Task: estimate the r²SCAN result for orthorhombic VCoAs in Pnma, No. 62.
Answer: ΔE<sub>f</sub> -0.44 eV/atom

Task: estimate the r²SCAN result for hexagonal Ag<sub>3</sub>F<sub>2</sub> in P6<sub>3</sub>/mmc, No. 194.
Answer: ΔE<sub>f</sub> -0.97 eV/atom

Task: estimate the r2SCAN+rVV10 result for tetragonal ordered CdSn<sub>0.5</sub>Ge<sub>0.5</sub>N<sub>2</sub> in I-42m, No. 121.
Answer: ΔE<sub>f</sub> 0.01 eV/atom

Q: What does r²SCAN give for LiMgAlP2 in P-4m2?
A: The ΔE<sub>f</sub> is -0.70 eV/atom.

Q: What does r²SCAN give for SrNdGaO4 in I4mm?
A: The ΔE<sub>f</sub> is -2.96 eV/atom.

Q: What does r²SCAN give for monoclinic Ag<sub>18</sub>AuHg<sub>3</sub>In<sub>6</sub> in C2/m, No. 12?
A: The ΔE<sub>f</sub> is -0.04 eV/atom.

In the lab, CuInSe2 (I-42d) shows a formation enthalpy of -200 kJ/mol.
Task: estimate the r2SCAN+rVV10 result for trigonal CuInSe<sub>2</sub> in P3m1, No. 156.
Answer: ΔE<sub>f</sub> -0.45 eV/atom

Task: estimate the r²SCAN result for KBa2ReO6 in P21/c.
Answer: ΔE<sub>f</sub> -2.48 eV/atom

Task: estimate the r2SCAN+rVV10 result for InAlTe2 in I4/mcm.
Answer: ΔE<sub>f</sub> -0.45 eV/atom

Q: What does r²SCAN give for hexagonal Cr<sub>3</sub>B<sub>5</sub> in P-62m, No. 189?
A: The ΔE<sub>f</sub> is -0.29 eV/atom.

Q: What does r²SCAN give for CuVS3 in Pnma?
A: The ΔE<sub>f</sub> is -0.73 eV/atom.

Task: estimate the r²SCAN result for La2Hf3Te2 in I4/mmm.
Answer: ΔE<sub>f</sub> -0.92 eV/atom

Task: estimate the r2SCAN+rVV10 result for cubic Bi<sub>3</sub>Sb<sub>5</sub>O<sub>12</sub> in I-43m, No. 217.
Answer: ΔE<sub>f</sub> -1.41 eV/atom

Task: estimate the r²SCAN result for MnIrSi in Pnma.
Answer: ΔE<sub>f</sub> -0.71 eV/atom

Task: estimate the r²SCAN result for Pb2ScHf6N6 in R-3m.
Answer: ΔE<sub>f</sub> -1.56 eV/atom

Measurements on KCN (Fm-3m) find a formation enthalpy of -0.38911 eV/atom (298 K).
Task: estimate the r²SCAN result for KCN in Pmmn.
Answer: ΔE<sub>f</sub> -0.38 eV/atom

Task: estimate the HSEsol result for monoclinic LaTaO<sub>4</sub> in C2/c, No. 15.
Answer: ΔE<sub>f</sub> -3.43 eV/atom

Task: estimate the r²SCAN result for trigonal CaMgCdP<sub>2</sub> in P3m1, No. 156.
Answer: ΔE<sub>f</sub> -0.94 eV/atom

Task: estimate the r²SCAN result for SmPaO4 in I41/amd.
Answer: ΔE<sub>f</sub> -3.98 eV/atom

Task: estimate the r²SCAN result for Lu7Pt16Cu7BeAl in Imm2.
Answer: ΔE<sub>f</sub> -0.89 eV/atom

Q: What does r²SCAN give for tetragonal Ta<sub>4</sub>HgTe<sub>2</sub> in I4/mmm, No. 139?
A: The ΔE<sub>f</sub> is -0.18 eV/atom.

Task: estimate the r2SCAN0 result for cubic ordered Mg<sub>0.9375</sub>Zn<sub>0.0625</sub>O in F-43m, No. 216.
Answer: ΔE<sub>f</sub> -2.21 eV/atom

Task: estimate the r2SCAN+rVV10 result for CsLiSn2 in Fd-3m.
Answer: ΔE<sub>f</sub> -0.37 eV/atom

Q: What does HSE06+D3 give for monoclinic IrMo<sub>17</sub>S<sub>36</sub> in Cm, No. 8?
A: The ΔE<sub>f</sub> is -0.88 eV/atom.

Task: estimate the HSE result for monoclinic AgCuZnSiTe<sub>4</sub> in Pc, No. 7.
Answer: ΔE<sub>f</sub> -0.29 eV/atom

Q: What does r2SCAN+rVV10 give for rhombohedral BSe in R3m, No. 160?
A: The ΔE<sub>f</sub> is -0.21 eV/atom.

Q: What does r²SCAN give for cubic Co<sub>3</sub>NiSi<sub>8</sub> in Pm-3m, No. 221?
A: The ΔE<sub>f</sub> is -0.42 eV/atom.

Q: What does r2SCANh give for monoclinic IrSiTe in P2<sub>1</sub>/c, No. 14?
A: The ΔE<sub>f</sub> is -0.62 eV/atom.

Q: What does HSE give for natisite-type Na<sub>2</sub>TiGeO<sub>5</sub>?
A: The ΔE<sub>f</sub> is -2.32 eV/atom.

Q: What does r2SCANh give for cubic ThAuIn in F-43m, No. 216?
A: The ΔE<sub>f</sub> is -0.79 eV/atom.

Task: estimate the r²SCAN result for Cs2PdS in Cmcm.
Answer: ΔE<sub>f</sub> -0.85 eV/atom

Task: estimate the r2SCAN+rVV10 result for trigonal LuAlS<sub>3</sub> in P-3m1, No. 164.
Answer: ΔE<sub>f</sub> -1.71 eV/atom